When PdSeS (space group Pca2₁) is calculated with rev-vdW-DF2 (remark: doubtful), the lattice parameter c is 7.436 angstrom.